DFT results

| formula | space group | system | functional | remark | highest zone-center phonon frequency [cm-1] |
|---|---|---|---|---|---|
| AcCsS2 | P6_3/mmc | - | DFT (LDA) | without LO-TO splitting | 249 |
| HfMg2O4 | C2/m | - | DFT (r2SCAN) | without LO-TO splitting | 735 |
| CuCs2Cl | Cmcm | keeping the Cs2AgCl lattice | DFT-PBEsol | without LO-TO splitting | 152 |
| RhZnScO4 | Imma | (100) biaxial strain, ε = -0.75% | DFT-PBEsol | without LO-TO splitting | 642 |
| AlPt2Mo | P4/mmm | - | EAM (force field) | without LO-TO splitting | 270 |
| CuZrMg | P4/nmm | - | PET-OMat-S (machine-learned potential) | without LO-TO splitting | 245 |
| FeTi3Co4 | Im-3m | keeping the Co4Mn3Fe lattice | DFT-PBEsol | without LO-TO splitting | 361 |
| Pt2RuNb | P4/mmm | - | PET-MAD-S 1.6 (machine-learned potential) | without LO-TO splitting | 206 |
| Na2TeF6 | P-31m | - | hybrid DFT (HSE06) | without LO-TO splitting | 527 |
| InPt2TiSr | I-4m2 | keeping the SrTiPt2Al lattice | PET-MAD-S 1.6 (machine-learned potential) | without LO-TO splitting | 236 |
| Fe2Ba2OSe2F2 | I4/mmm | - | DFT-PBEsol | without LO-TO splitting | 383 |
| MgCN2 (magnesium cyanamide) | P6_3/mmc | - | DFT (r2SCAN) | without LO-TO splitting | 2287 |